optB88-vdW//rev-vdW-DF2 run on surface reaction AlH₃Cl(ads) + RuCl₃(ads) → RuHCl₃(ads) + AlH₂Cl(ads) on Al-terminated RuAl(100) (remark: the same calculation in rev-vdW-DF2 missed its lab check; a bond is so stretched that an adsorbate may be little more than its pieces; the barrier may be far too high, as the path may not begin at the reactant's lowest pose; no saddle was found on the path) finished: Ea along the proposed path (from separately adsorbed reactants) = 0.77 eV